Computed values

monoclinic Ba2Ga4TeSe7 in Pm, no. 6 by GGA-PBEsol => electron effective mass 0.33 electron masses